TaS2, free-standing 2D crystal, parallel bilayer, S-on-S stacking by r²SCAN+D3(BJ) -> density of electronic states g(E) within roughly 0.2 eV on either side of the Fermi level 0.506 states/eV per atom, adhesion energy between the two layers 0.300 J/m^2